Simulation summary

DFT-PBEsol gives Fe6NiPtB8 (space group C2, no. 5) a mean bond length at the Ni site for 7-fold coordination of 2.179 Å and a mean bond length at the Pt site for 7-fold coordination of 2.210 Å. DFT (r2SCAN) predicts that CoNiB2 (space group C2/m) has a mean bond length at the Ni site for 7-fold coordination of 2.132 Å.